Simulation summary

Compound; Symmetry; System; Functional; Result
Ti2Tl; I4/mmm; -; rSCAN; enthalpy of formation -0.03 eV atom⁻¹
Ga2AlP2Sb; I-4m2; at 1.5 GPa; r2SCAN; theoretical bandgap energy 0.87 eV
Ir2MoTi3; Cmmm; +1% (001) biaxial strain, out-of-plane dimension fixed; MACE-MPA-0 (machine-learned potential); "E_strained − E_unstrained 4.026 meV/atom; avg. in-plane stress (+ = tension) 4.168 GPa"
AsGa4In2P3Sb2; C2; -; PBEsol; bulk modulus K 62 GPa
Mg2Y; P6/mmm; -; HSE06; bulk modulus K 39 GPa
cubic tetranickel nitride; -; biaxially strained by +2.4% in the (001) plane; WC; V/N 10.4 Å^3/atom
O6PbSb2Sn; R3; -; MACE-MPA-0+D3(BJ) (machine-learned potential); enthalpy of formation -1.46 eV atom⁻¹
Sc5SbBi4; Immm; -; HSE06; theoretical bandgap energy 0.00 eV